Simulation summary

Within EAM (force field), the (10-10) surface of Mo7 Ta1 [R-3m] (3.9 Å slab) is found to have a γ_surf of 2.6 J m⁻². Within HSE06, the (0 1 0) surface of Cu2 S2 Se1 Si1 [Imm2] (22.0 Å slab) is found to have a γ_surf of 0.3 J m⁻². The (100) surface of Cs2HfCl4Br2 [C2/m] (6.4 Å film) was studied in PET-MAD-S 1.6 (machine-learned potential), where its γ_surf equals 0.1 J m⁻². The (1 1 0) surface of Co2 Cu1 Hf3 [P4/mmm] (8.9 Å slab) was studied in r²SCAN, where its γ_surf equals 1.8 J m⁻². Within r²SCAN, the (1 0 0) surface of As2 Ni7 Te1 [I4/mmm] (5.7 Å slab) is found to have a γ_surf of 1.2 J m⁻². Within r²SCAN, the (1 0 0) surface of Al1 Ge1 Ta4 [I422] (6.2 Å slab) is found to have a γ_surf of 2.9 J m⁻². Within optB88-vdW, the (1 1 0) surface of Ga2 Mg3 Pd3 [Cmcm] (7.7 Å slab) (remark: doubtful: it includes the strain energy of another functional's geometry) is found to have a γ_surf of 1.2 J m⁻². Within MACE-MPA-0 (machine-learned potential), the (11-20) surface of Ag1 Co1 Ru2 [P3m1] (4.0 Å slab) is found to have a γ_surf of 2.0 J m⁻². Within MACE-MPA-0 (machine-learned potential), the (1 0 0) surface of Cu2 Ge1 S3 [Imm2] (7.5 Å slab) is found to have a γ_surf of 0.3 J m⁻². The (001) surface of NiSbTe [P213] (12.5 Å film) was studied in PBEsol, where its γ_surf equals 0.6 J m⁻². The (1 1 0) surface of K3 Sb2 [C2/c] (12.9 Å slab) was studied in PBEsol, where its γ_surf equals 0.2 J m⁻². The (1 0 0) surface of Au1 La1 Pt1 Si2 [P4/nmm] (12.9 Å slab) was studied in SCAN+rVV10 (remark: doubtful: it includes the strain energy of another functional's geometry), where its γ_surf equals 1.6 J m⁻². The (100) surface of TiCo5 [Cmmm] (7.0 Å film) was studied in r²SCAN (remark: doubtful), where its γ_surf equals 2.5 J m⁻². The (1 1 0) surface of Ti1 W4 [I4/m] (14.9 Å slab) was studied in r2SCAN+rVV10, where its γ_surf equals 4.4 J m⁻². The (1 0 1) surface of Rh2 Sn2 Sr1 [I4/mmm] (4.1 Å slab) was studied in PBEsol, where its γ_surf equals 1.2 J m⁻². Within r²SCAN, the (1 1 0) surface of Mn2 Nb1 Zr1 [P4/mmm] (4.3 Å slab) (remark: doubtful: it includes the strain energy of another functional's geometry) is found to have a γ_surf of 1.7 J m⁻². Within HSE06, the (010) surface of PtSn2 [P21/c] (9.9 Å film) (remark: doubtful: it includes the strain energy of another functional's geometry) is found to have a γ_surf of 0.9 J m⁻². Within SevenNet-0 (machine-learned potential), the (010) surface of SiC [Cm] (5.9 Å film) is found to have a γ_surf of 0.3 J m⁻². As measured, SiC (hexagonal, P63mc) has a mean surface energy of 3 J/m². The (10-10) surface of Ca2 Sn1 Te3 [P-3m1] (11.6 Å slab) was studied in HISS (remark: doubtful: it includes the strain energy of another functional's geometry), where its γ_surf equals 0.7 J m⁻². Within CHGNet 0.3.0 (machine-learned potential), the (110) surface of ErPd2In [Fm-3m] (4.7 Å film) is found to have a γ_surf of 0.6 J m⁻². Within r²SCAN, the (0 1 0) surface of Cs1 Pd1 Rb1 Se2 [Imm2] (7.6 Å slab) is found to have a γ_surf of 0.4 J m⁻². Within LDA, the (0001) surface of Bi2 Se3 [R-3c] (9.7 Å slab) (remark: doubtful: it includes the strain energy of another functional's geometry) is found to have a γ_surf of 0.4 J m⁻². Within HSE06, the (1 0 0) surface of O3 Ti1 W1 [C2/m] (10.4 Å slab) (remark: doubtful: it includes the strain energy of another functional's geometry) is found to have a γ_surf of 1.1 J m⁻². The (10-10) surface of As1 Ga1 In2 P2 [P-3m1] (9.9 Å slab) was studied in AM05 (remark: doubtful: it includes the strain energy of another functional's geometry), where its γ_surf equals 0.3 J m⁻².